ordered In0.6Ga0.4P (Imm2) | PET-MAD-S 1.6 (machine-learned potential) | lowest ω_opt(Γ) (< 0 if imaginary) 60.94 cm^-1
Ni2AgAl3 (P3m1), (11-20) surface, 8.3 Å film | DFT (PBEsol) | vacuum work function 4.3 eV
Sr3HfFe2O9 (strontium hafnium iron oxide) (P-3m1), neutral Sr vacancy (site 2 of 2), supercell of 45 atoms | PBE0 | calculated largest eigenvalue gap in the neighborhood of the Fermi level 0.824 eV | calculated gap between the highest occupied and lowest unoccupied levels 0.824 eV | M_tot per cell 22 μ_B | largest local spin magnetic moment μ_spin 3.936 μ_B
La-Au-Zn-Al compound LaAu2ZnAl, (100)-oriented film, film thickness ~8 Å | WC | vacuum work function 3.4 eV
Co2Mn3O8 (cobalt manganese oxide) (C2/m), neutral Mn antisite on the Co site, supercell of 26 atoms | r2SCAN+rVV10 | M_tot per cell 4 μ_B | largest local spin magnetic moment μ_spin 4.059 μ_B
strontium nickelate(10-10) surface (P63mc), film thickness 9.3 Å | LDA+U (remark: doubtful: it includes the strain energy of another functional's geometry) | surface energy 0.9 J/m2
full-Heusler AuBa2Sb(110) surface, film thickness 14.3 Å | PBEsol+D3 | E_vac − E_VBM 3.2 eV
Sc6In2O (scandium indium oxide) (Fm-3m) | r2SCAN meta-GGA | average volume per atom 20 A^3/atom